{"formula": "monoclinic HfO2", "sg": "P21/c", "case": "S on O's site next to S on O's site, charge +1, spin 1/2, on the O site with 3 Hf at a mean 2.08 Å and the O site with 3 Hf at a mean 2.08 Å, about C1 symmetry, nucleus: O with 3 Hf at 2.08 to 2.12 Å, 2.6 Å from the atom with the most spin", "xc": "HSE06", "remark": "this charge is never the stable one", "¹⁷O isotropic hyperfine coupling constant [MHz]": -15.4, "A_dip(¹⁷O) (A∥ = A_iso + 2A_dip) [MHz]": -6.55, "e²qQ/h for ¹⁷O [MHz]": -1.15, "η": 0.59, "spin density integrated over the atom's Voronoi cell [electrons]": 0.040, "site-projected net spin of s character (PAW sphere) [electrons]": 0.002}